{"formula": "Zn₂BeO₃ (zinc beryllium oxide)", "sg": "P2₁/c, monoclinic", "xc": "r2SCAN", "ΔHf [eV per atom]": -2.02}